Computed values

Cu<sub>2</sub>InAlO<sub>4</sub> in P2/m; DFT (LDA); calculated bandgap energy: 1.05 eV
CrFe2Pt in I-4m2; DFT-PBEsol (remark: doubtful); formation energy: -0.11 eV/atom
CuGaSi<sub>2</sub>O<sub>6</sub> in R3, ε<sub>biax</sub> = +2% in the (0001) plane; DFT-r2SCAN; ΔE vs. the undeformed cell: 11.50 meV/atom; average in-plane normal stress (+ tensile, − compressive): 10.50 GPa
MoPdNi2Ge2 in P4mm, +1.8% shear strain between [110] and [001]; BLYP; near-Fermi-level density of states (DOS, window half-width ≈ 0.2 eV): 0.829 states/eV per atom
ScBiO<sub>4</sub> in Cmmm; DFT-r2SCAN; reflectivity at 589 nm: 18.97 %; refractive index n (λ = 589 nm): 2.501; extinction coefficient at 589 nm: 0.298; refractive index n (λ = 193 nm): 2.599
C<sub>5</sub>H<sub>4</sub>N<sub>2</sub>O<sub>3</sub>Se<sub>2</sub> in P-1, lattice fixed to that of C<sub>5</sub>H<sub>4</sub>N<sub>2</sub>O<sub>3</sub>S<sub>2</sub>; r²SCAN+D3(BJ)-ATM; electron band mass: 2.33 m_e
MnPdNi<sub>5</sub> in Imm2; DFT-PBEsol; near-Fermi-level density of states (DOS, window half-width ≈ 0.2 eV): 1.354 states/eV per atom; spin polarisation near the Fermi level: -58.30 %; largest on-site spin moment: 3.343 Bohr magnetons
antimony trisulfide in R-3c, pressure: 1 GPa; TM; threshold energy for strong absorption (10 per micrometer): 1.855 eV; reflectivity at 589 nm: 40.99 %; refractive index n (λ = 589 nm): 4.404; extinction coefficient at 589 nm: 0.808; refractive index n (λ = 193 nm): 1.512; extinction coefficient at 193 nm: 1.637; vs experiment: Sb2S3 (amorphous) at ambient pressure: refractive index 3.148 (at 633 nm, ellipsometry)